Computed values

α-cristobalite SiO2(101) surface with 4.9 single silanol groups per nm², band of the antisymmetric deformation of CH3 bonded to Si (6 modes per cell) at the reacting site before the step O-SiMe3* + Sn(NMe2)4 → O-Sn(NMe2)3* + SiMe3(NMe2) (earlier: SiMe3(NMe2) binds at O-H and loses NMe2 as HNMe2), 1.6 nm² cell by r2SCAN+rVV10 (remark: such values missed their lab check in r2SCAN+rVV10) => harmonic wavenumber (intensity-weighted mean) 1456 cm-1, harmonic wavenumber with D in place of H 1049 cm-1
hafnium(IV) oxide (Pca2_1, #29), fluorine-magnesium pair (F_O–Mg_Hf), charge 0, spin 1/2, on the O site with 3 Hf at a mean 2.10 Å, about C1 symmetry, nucleus: Mg with 6 O at 2.08 to 2.30 Å and 1 F at 2.33 Å, part of the defect, 2.1 Å from the atom with the most spin by PBEsol on HSE06 geometries (remark: this charge is never the stable one; the electron may be partly the host's own) => quadrupole coupling eQVzz/h of ²⁵Mg 8.66 MHz, net spin on the atom (in its Voronoi cell) -0.004 electrons
molybdenum mononitride (Pnma, #62), Ar at a vacancy trap on the N sublattice, Ar next to 6 Mo and 8 N by r2SCAN => vibrational energy ħω of Ar in the fixed host (lowest of three modes) 36 meV, vibrational energy ħω of Ar in the fixed host (middle of three modes) 38 meV, vibrational energy ħω of Ar in the fixed host (highest of three modes) 39 meV
wurtzite AlN (P63mc), Cr on Al's site, charge 0, spin 3/2, about Cs symmetry, nucleus: Al with 4 N at 1.88 to 1.89 Å, 3.05 Å from the atom with the most spin by HSE06 => quadrupole coupling eQVzz/h of ²⁷Al 2.10 MHz, field-gradient asymmetry η 0.38, net spin on the atom (in its Voronoi cell) 0.003 electrons, net s spin on the atom (in its PAW sphere) 0.002 electrons, net p spin on the atom (in its PAW sphere) 0.002 electrons, net d spin on the atom (in its PAW sphere) 0.001 electrons